Q: What does PBEsol+U give for Ca4TiSiO8 (Cmmm) (remark: doubtful: the cell and its end members may not have kept one structure)?
A: The energy of mixing from Ca2SiO4 and Ca2TiO4 in the I4/mmm structure is -17.38 meV/atom.